Simulation summary

Sn4TeSeS6 (C2), m/n superlattice, m = 1, n = 1 by PET-OMat-S+D3(BJ) (machine-learned potential) (remark: doubtful: it relaxed to a cell whose proportions differ from the given one's by over 8%) -> volume 28.3 Å³ per atom
NiPd intermetallic (P-3m1), m/n superlattice, m = 2, n = 2 by PBE -> volume 13.4 Å³ per atom